Computed values

gas-phase reaction IrF3 → IrF2 + F; PBE0-D3(BJ) (remark: not checked against measurements); bond dissociation enthalpy at 298 K 301.8 kJ/mol; reaction entropy at 298 K and 1 bar 110 J/(mol K)